| compound | symmetry | system | method | remark | result |
|---|---|---|---|---|---|
| cubic Cs4SeS4 | P-43m, #215 | +3% (111) biaxial strain | PBEsol+D3(BJ) | - | mean atomic volume 35.7 A^3/atom |
| spinel zinc indate | - | uniaxial [110] strain of -2% | GGA-PBEsol | - | calculated minimum direct band gap 1.252 eV |
| cubic Ru4AlGaO8 | F-43m, #216 | - | PET-OMat-S (machine-learned potential) | - | bulk modulus 191 GPa |
| orthorhombic NaCdSb | Pnma, #62 | under biaxial strain of +1.6% in the (001) plane, other dimensions fixed | MACE-MPA-0 (machine-learned potential) | without LO-TO splitting | highest Γ-point phonon frequency 131 cm^-1 |
| InGaSSe | - | sheet, -1.5% biaxial strain in its plane | GGA-PBE | without LO-TO splitting | highest Γ-point phonon frequency 315 cm^-1 |
| rhombohedral CuBiNF | R3m, #160 | - | rev-vdW-DF2 | - | mass density 8.704 g/cm3; mean nearest-neighbour distance 2.345 angstrom; lattice parameter a 3.588 angstrom; lattice constant c 15.69 angstrom; mean bond length between the F site and its 3 nearest neighbours 2.582 angstrom |
| BiCl3 | P-31m | - | PBE+D3 | - | hole conductivity effective mass (directional harmonic mean) 1.338 m_e |
| Sn4GeSi3 | Pmm2 | -2.4% biaxial strain in the (010) plane | GGA-PBE | - | elastic strain energy 11.46 meV atom⁻¹; average in-plane normal stress (+ tensile, − compressive) -2.676 GPa |
| LiNbBr6 | R-3 | - | SevenNet-l3i5 (machine-learned potential) | - | E_f -1.09 eV/atom |
| rhombohedral Cs2In2Br3F3 | R3m, #160 | - | HSE06 hybrid DFT | - | calculated minimum direct band gap 3.675 eV |
| trigonal GeSi5 | P3m1, #156 | P = 3 GPa | GFN1-xTB (tight binding) | - | mean atomic volume 21.6 A^3/atom |
| tetragonal Al2O2Se | I4/mmm, #139 | - | GGA-PBE | without LO-TO splitting | highest Γ-point phonon frequency 702 cm^-1 |
| orthorhombic HfPbSi2O8 | Imm2, #44 | P = 5 GPa | HSE06@PBE | - | calculated minimum direct band gap 3.336 eV |
| orthorhombic MgZn2Se3 | Imm2, #44 | - | GGA-PBE | - | hole conductivity effective mass (directional harmonic mean) 0.319 m_e |
| Zr2GeSiO8 | I-4 | - | GGA-PBEsol | - | E_f -2.93 eV/atom |
| trigonal Y2InN3 | P-3m1, #164 | same cell size and shape as Sc2InN3 | HSEsol | - | calculated band gap E_g 2.00 eV |